Simulation summary

formula; space group; system; method; remark; E_form [eV]
S₅SeSn₂Ta; -; neutral tin on the sulfur site (site 3 of 3) in a sheet, 36-atom cell, from the pure elements; DFT-r2SCAN; doubtful: it includes the strain energy of another functional's geometry; 1.9
tetragonal ClOY; P4/nmm, #129; neutral chlorine vacancy, 24-atom cell, from the pure elements; DFT-PBE; -; 3.9
spherocobaltite (CCoO₃); -; neutral carbon vacancy, 40-atom cell, from the pure elements; DFT-PBE; doubtful; 3.9
orthorhombic Cl₄N₄SnTiZr₂; Fmm2, #42; neutral zirconium self-interstitial, 36-atom cell, from the pure elements; optB88-vdW; doubtful: it includes the strain energy of another functional's geometry; -2.3
cubic Al₄CdO₈Zn; F4̄3m, #216; neutral aluminum vacancy, 28-atom cell, from the pure elements; MACE-MPA-0 (machine-learned potential); -; 10.9
trigonal CN₂Zr₃; P3̄m1, #164; neutral nitrogen vacancy, 24-atom cell, from the pure elements; r²SCAN+rVV10; doubtful: it includes the strain energy of another functional's geometry; 3.9
hexagonal ordered Hf₀.₅Zr₀.₅N; P6̄m2, #187; neutral hydrogen in an interstitial position, 36-atom cell, from the pure elements; PET-MAD-S 1.6 (machine-learned potential); -; 0.6
monoclinic CoNi₃Si₄; Pm, #6; neutral silicon on the nickel site (site 3 of 3), 32-atom cell, from the pure elements; PET-OMat-S (machine-learned potential); -; 2.2
trigonal AlC₂V; P3m1, #156; neutral carbon vacancy (next to 1 Al and 3 V), 32-atom cell, from the pure elements; PET-MAD-S 1.6 (machine-learned potential); -; 0.1
rhombohedral Al₄As₄GaP; R3m, #160; neutral arsenic vacancy (site 3 of 4), 40-atom cell, from the pure elements; PET-OMat-S (machine-learned potential); -; 3.6
MgLa6Al; P4/mmm; neutral Al vacancy, 32-atom cell, from the pure elements; DFT-PBEsol; -; 2.4
hexagonal Ni₂P; P6̄2m, #189; neutral phosphorus on the nickel site (11-fold site), 27-atom cell, Ni-rich; SevenNet-l3i5 (machine-learned potential); -; 3.6